First-principles data

PBEsol run on SrLa2P2Cl2 (space group Cc), +0.5% isotropic strain within the (001) plane finished: cell length a = 9.152 Å, b-axis length = 12.69 Å, unit-cell edge length c = 7.425 Å, ρ_calc = 4.593 g/cm3, mean distance to the closest neighbouring atom = 2.872 Å, shortest Cl–X distance (X in the first shell) = 2.891 Å